First-principles data

Q: What does r²SCAN give for Ta solute at the Σ7(321)[1̄11] STGB of fcc Cu (solute on the Cu site 3.4 Å away from the interface plane, boundary area of 0.96 nm² per solute atom) (remark: this method missed its lab check)?
A: The E_seg vs. substitutional solute in bulk Cu (E_seg < 0: segregation favored) is -0.34 eV.